Simulation summary

gaseous Nb(OH)2, name: dihydroxoniobium / binary-encounter-Bethe (BEB) theory on Hartree-Fock orbitals with an ωB97M-V threshold (remark: not checked against measurements; Hartree-Fock's electronic state may differ from DFT's) / electron-impact ionization rate coefficient (Maxwellian electrons, kT = 2 eV): 7.6e-16 m³/s / electron-impact ionization rate coefficient (Maxwellian electrons, kT = 3 eV): 3.8e-15 m³/s / electron-impact ionization rate coefficient (Maxwellian electrons, kT = 5 eV): 1.7e-14 m³/s / electron-impact ionization rate coefficient (Maxwellian electrons, kT = 10 eV): 7.1e-14 m³/s
gaseous LuMe3, name: trimethyllutetium / binary-encounter-Bethe (BEB) theory on Hartree-Fock orbitals with an ωB97M-V threshold (remark: not checked against measurements; Hartree-Fock's electronic state may differ from DFT's) / electron-impact ionization rate coefficient (Maxwellian electrons, kT = 2 eV): 6.5e-16 m³/s / electron-impact ionization rate coefficient (Maxwellian electrons, kT = 3 eV): 4.3e-15 m³/s / electron-impact ionization rate coefficient (Maxwellian electrons, kT = 5 eV): 2.4e-14 m³/s / electron-impact ionization rate coefficient (Maxwellian electrons, kT = 10 eV): 1.1e-13 m³/s
gaseous AlMe2(acac), name: (acetylacetonato)dimethylaluminium / binary-encounter-Bethe (BEB) theory on Hartree-Fock orbitals with an ωB97M-V threshold (remark: not checked against measurements) / electron-impact ionization rate coefficient (Maxwellian electrons, kT = 2 eV): 4.9e-16 m³/s / electron-impact ionization rate coefficient (Maxwellian electrons, kT = 3 eV): 3.9e-15 m³/s / electron-impact ionization rate coefficient (Maxwellian electrons, kT = 5 eV): 2.6e-14 m³/s / electron-impact ionization rate coefficient (Maxwellian electrons, kT = 10 eV): 1.4e-13 m³/s
gaseous SiMe3(nBu), name: butyltrimethylsilane / binary-encounter-Bethe (BEB) theory on Hartree-Fock orbitals with an ωB97M-V threshold (remark: not checked against measurements) / electron-impact ionization rate coefficient (Maxwellian electrons, kT = 2 eV): 3.5e-16 m³/s / electron-impact ionization rate coefficient (Maxwellian electrons, kT = 3 eV): 3.4e-15 m³/s / electron-impact ionization rate coefficient (Maxwellian electrons, kT = 5 eV): 2.6e-14 m³/s / electron-impact ionization rate coefficient (Maxwellian electrons, kT = 10 eV): 1.5e-13 m³/s